Calculated properties

Task: estimate the RPBE on rescaled rev-vdW-DF2 geometries result for a single Ga-for-Si substitution 4.4 Å under the mixed Co–Si termination of CoSi(100) (remark: the same calculation in rev-vdW-DF2 missed its lab check on pure metals; the clean slab may be magnetic).
Answer: energy change on replacing one silicon atom with gallium drawn from gaseous GaH$_3$ less 3/2 H$_2$, the removed atom going to solid silicon -0.36 eV

Q: What does RPBE ΔSCF on r2SCAN+rVV10 geometries give for a C atom (in CH3In; bonded to 3 H and In) of reacted InMe3 (split into CH3In (on Ta) and 2 × CH3 (on Ta)) on bare, distorted (100) surface of cubic TaN (coverage 0.65 per nm²) (remark: not checked against measurements; the thin slab distorts; the surface is metastable, as it has a lower form; the slab is probably too thin, so it may be 0.4 eV off; other products may be lower; the hole is probably overscreened in this small cell; a charge-transfer final state, so the main line may lie higher)?
A: The C 1s core-level shift (CLS) referenced to C with 3 H and one In as bonded neighbors in the free TMIn molecule, corrected by adding the work function of the adsorbate-free surface is -1.62 eV.

Task: estimate the PBEsol on HSE06 geometries result for interstitial H (charge +1; 0.9 Å into the Si0.75Ge0.25 from the Si0.75Ge0.25/SiO2 interface at the channel's upper face; nearest its centre are H at 0.0 Å, Si at 1.6 Å and Si at 1.6 Å) in a stack of HfO$_2$/SiO$_2$ on (001) Si$_{0.75}$Ge$_{0.25}$ coherently strained to silicon (remark: atoms' shifts narrowly missed their lab check; one small model of the interface; the alloy is an ordered stand-in).
Answer: change in initial-state Si 2p binding energy caused by the defect at one atom 3.2 Å from its centre 0.52 eV, change in initial-state Ge 2p binding energy caused by the defect at one atom 3.2 Å from its centre 0.38 eV, change in initial-state Si 2p binding energy caused by the defect at one atom 3.4 Å from its centre 0.40 eV, change in initial-state O 1s binding energy caused by the defect at one atom 3.6 Å from its centre 0.34 eV, change in initial-state O 1s binding energy caused by the defect at one atom 3.8 Å from its centre 0.30 eV and initial-state Si 2p core-level shift (CLS) in binding energy due to the defect for a single atom at 3.9 Å from its centre (lower in value of 2 inequivalent sites there) 0.26 eV

Task: estimate the r2SCAN ΔSCF on r2SCAN+rVV10 geometries result for a C atom (bonded to 2 H, N and C; one of 3 alike) of intact adsorbed NEt3 on surface-hydroxylated m-HfO$_2$($\bar{1}$11) (2.3 OH_t and 2.3 OH_br per nm²) (coverage 0.76 per nm²) (remark: not checked against measurements).
Answer: core-level C 1s binding-energy shift (relative to C bonded to 2 H, N and C in gaseous NEt3) -0.48 eV, initial-state part of the C 1s shift (relative to C bonded to 2 H, N and C in gaseous NEt3) 0.70 eV and final-state (screening) part of the C 1s shift (relative to C bonded to 2 H, N and C in gaseous NEt3) -1.18 eV

Q: What does BEEF-vdW + harmonic transition-state theory on rescaled rev-vdW-DF2 geometries and vibrations give for C out-diffusion at the Nb(110) surface (1.6 C atoms/nm², from its most stable site up to 2.15 Å deep to that on the surface)?
A: The lg(k/s⁻¹) at 200 °C is 1.3, the lg(k/s⁻¹) at 300 °C is 3.4 and the lg(k/s⁻¹) at 400 °C is 4.9.

Q: What does r2SCAN give for cleavage through a sheet of Li on Rh sites in the (111) plane of Rh [Fm-3m] (4.0 Li per nm² or 1 per 4 primitive cells of the plane, neutral cell, cut between atomic planes 2.19 Å apart)?
A: The unrelaxed E$_{sep}$ (opening δ = 0.25 Å) is 0.395 J/m2, the unrelaxed E$_{sep}$ (opening δ = 0.45 Å) is 0.991 J/m2, the unrelaxed E$_{sep}$ (opening δ = 0.49 Å) is 1.119 J/m2, the unrelaxed E$_{sep}$ (opening δ = 0.65 Å) is 1.621 J/m2, the unrelaxed E$_{sep}$ (opening δ = 0.9 Å) is 2.327 J/m2 and the unrelaxed E$_{sep}$ (opening δ = 1.4 Å) is 3.330 J/m2.

Task: estimate the PBEsol ΔSCF on HSE06 geometries result for an O atom (bonded to 2 Si at 1.63 to 1.64 Å with an angle of 125°; 2.5 Å from the defect's centre; 1.1 Å into the amorphous SiO2 from the interface) at interstitial H (charge +1; 1.4 Å into the Si from the interface) in a stack of SiO$_2$/Si(110) stack (remark: atoms' shifts narrowly missed their lab check; one small model of the interface).
Answer: O 1s BE shift vs. the same atom without the defect 0.60 eV, initial-state part of the defect-induced O 1s BE shift (same atom, with vs. without the defect) 0.62 eV and final-state component of the O 1s CLS vs. the same atom in the defect-free cell -0.02 eV

Task: estimate the B2GP-PLYP-D3(BJ)//ωB97X-D3(BJ) result for the gas-phase dissociative electron attachment e⁻ + SiCl2(AsH3) → SiCl(AsH3) + Cl⁻ (remark: not checked against measurements).
Answer: thermochemical threshold at 0 K 0.66 eV

Task: estimate the PBEsol result for NaCl-type Al$_{0.75}$Sc$_{0.25}$N with Si on 18.8% of cation sites, compensated by 6.25% cation-site vacancies (stress-free, one quasi-random Al24Sc12Si9N48 cell) (remark: the same calculation in r2SCAN+rVV10 missed its lab check).
Answer: energy difference from the wurtzite phase, E − E$_{wurtzite}$ 128.6 meV per formula unit

Task: estimate the r2SCAN-D4/SMD//B3LYP-D4 result for the reaction of H$_3$PO$_4$(aq) with the silicon nitride model cage Si$_4$(NH)$_6$ that breaks the Si–N bond of Si(OH)-NH at one corner (remaining corners terminated with H) (3 further explicit waters, etchant at 1 mol/L, associative path) (remark: this method missed its lab check; the change with temperature is unreliable; ωB97M-V's Si-N barriers are far below those from measured etch rates).
Answer: log10 of the Eyring rate constant per bond (s⁻¹) at 80 °C and 1 M etchant 10.3 and log10 of the Eyring rate constant per bond (s⁻¹) at 160 °C and 1 M etchant 10.6

Q: What does HSE06 give for O$_{\mathrm{C}}$ in cubic diamond (carbon) (charge +1, spin 1/2, about C3v symmetry, nucleus: C with 4 C at 1.53 to 1.54 Å, 3.71 Å from the atom with the most spin, mean of 3 alike)?
A: The ¹³C hyperfine A-tensor eigenvalue closest to zero is 9.46 MHz, the intermediate-magnitude principal value of the ¹³C hyperfine tensor is 9.62 MHz, the ¹³C hyperfine tensor eigenvalue with the largest absolute value is 13.8 MHz and the core-polarization contribution to the ¹³C isotropic hyperfine coupling constant is -0.92 MHz.

Q: What does r2SCAN give for a Ga atom (neighbours O at 1.85, 1.86 and 1.88 Å; H at 1.69 and 1.76 Å; nearest metal Ga at 2.86 Å; 1.64 Å from the defect) at an O vacancy holding two H (charge 0; as two H on metals; the missing O was bonded to 3 Ga; nearest metals Ga at 1.6 Å, Ga at 2.0 Å, Ga at 2.1 Å, Ga at 3.5 Å and Ga at 3.5 Å) in amorphous gallium zinc oxide with an atomic Ga:Zn ratio of 5:1 (remark: not checked against measurements; a learned potential made the glass; with the core hole its sign may differ)?
A: The initial-state Ga 1s core-level binding energy shift relative to the Ga average in the defect-free film is 0.47 eV and the initial-state ΔBE(Ga 1s) vs. the same atom without the defect is 0.48 eV.